Calculated properties

N<sub>2</sub>H<sub>4</sub> on the Ru(0001) surface at a cod precoverage of 1.3 molecules nm⁻², 1.59 nm² cell, cod: 1,5-cyclooctadiene
functional: optB88-vdW//rev-vdW-DF2
remark: the same calculation in rev-vdW-DF2 missed its lab check on clean surfaces; the clean surface's cell may differ in width
weakening of adsorption relative to the clean surface (positive if weaker): 0.46 eV